Computed values

Task: estimate the r²SCAN result for the (001) TiTa6W5 surface (Immm, no. 71) (13.6 Å thick film).
Answer: γ_surf 3.0 J/m2

Q: What does WC give for the (110) La2AgCu surface (Pmc2_1, no. 26) (11.0 Å thick film) (remark: doubtful: it includes the strain energy of another functional's geometry)?
A: The γ_surf is 1.3 J/m2.

Q: What does r²SCAN give for the (010) Ba5RhAu2 surface (Pbam, no. 55) (13.4 Å thick film) (remark: doubtful: the cells may differ in a second way, such as a distortion that only some of them made, so their differences needn't come from the stated change)?
A: The γ_surf is 0.3 J/m2.

Q: What does PET-OMat-S (machine-learned potential) give for the (001) Sc2Mo2C3 surface (C2/m, no. 12) (15.5 Å thick film)?
A: The γ_surf is 1.7 J/m2.

Q: What does GGA-PBEsol give for the (10-11) surface of ScCo6Ge6 (P6/mmm) (7.5 Å film)?
A: The γ_surf is 1.8 J/m2.

Task: estimate the r²SCAN result for the (100) Cs2MoOF5 surface (I4mm, no. 107) (6.4 Å thick film).
Answer: γ_surf 0.1 J/m2

Task: estimate the r²SCAN result for the (101) Ti4NbGa3 surface (I4/mcm, no. 140) (11.2 Å thick film).
Answer: γ_surf 2.0 J/m2

Q: What does EAM (force field) give for the (110) Pt3Ni surface (Pmmm, no. 47) (6.6 Å thick film)?
A: The γ_surf is 2.3 J/m2.

Q: What does SevenNet-0 (machine-learned potential) give for the (101) surface of Sc3CuAl2 (P4/mmm) (15.3 Å film)?
A: The γ_surf is 1.5 J/m2.

Q: What does HSE12s give for the (110) TaPt surface (P4/nmm, no. 129) (9.4 Å thick film) (remark: doubtful: it includes the strain energy of another functional's geometry)?
A: The γ_surf is 2.3 J/m2.

Q: What does HSE give for the (100) ZrIn2Ga surface (I4/mmm, no. 139) (4.1 Å thick film) (remark: doubtful: it includes the strain energy of another functional's geometry)?
A: The γ_surf is 1.3 J/m2.

Task: estimate the PET-OMat-S (machine-learned potential) result for the (110) surface of TiRhCoZn (F-43m) (6.2 Å film).
Answer: γ_surf 2.0 J/m2

Task: estimate the MACE-MPA-0 (machine-learned potential) result for the (001) Au5Zn2Ga2 surface (C2/m, no. 12) (10.5 Å thick film).
Answer: γ_surf 0.5 J/m2

Q: What does MACE-MPA-0 (machine-learned potential) give for the (100) MgZrSn surface (P4/nmm, no. 129) (10.2 Å thick film)?
A: The γ_surf is 1.0 J/m2.

Task: estimate the PET-MAD-S 1.6 (machine-learned potential) result for the (100) In3Ga2As3Sb2 surface (Imm2, no. 44) (4.3 Å thick film).
Answer: γ_surf 0.4 J/m2

Task: estimate the r²SCAN result for the (110) Ir3CuAl4 surface (P4/mmm, no. 123) (10.5 Å thick film).
Answer: γ_surf 1.9 J/m2

Q: What does HSE give for the (100) CaY2O2 surface (I4/mmm, no. 139) (3.9 Å thick film) (remark: doubtful: it includes the strain energy of another functional's geometry)?
A: The γ_surf is 0.7 J/m2.

Q: What does GGA-PBEsol give for the (001) SrY2F8 surface (C2, no. 5) (15.4 Å thick film)?
A: The γ_surf is 0.5 J/m2.

Q: What does r²SCAN give for the (0001) surface of Ta5Mo2 (R-3m) (13.0 Å film)?
A: The γ_surf is 3.5 J/m2.

Q: What does r²SCAN give for the (110) Ti8Ta surface (I4/mmm, no. 139) (18.4 Å thick film)?
A: The γ_surf is 1.8 J/m2.

Q: What does r²SCAN give for the (11-20) Cd2Zn2Se3Te surface (R3m, no. 160) (8.4 Å thick film)?
A: The γ_surf is 0.3 J/m2.

Q: What does GGA-PBEsol give for the (10-10) surface of BaPdO3 (P63mc) (14.7 Å film)?
A: The γ_surf is 0.5 J/m2.

Q: What does HSE give for the (110) CrIr2Zn surface (P4/mmm, no. 123) (9.6 Å thick film) (remark: doubtful: it includes the strain energy of another functional's geometry)?
A: The γ_surf is 2.6 J/m2.

Task: estimate the HISS result for the (100) Ba2TbNbO6 surface (I4/m, no. 87) (5.9 Å thick film) (remark: doubtful: it includes the strain energy of another functional's geometry).
Answer: γ_surf 1.0 J/m2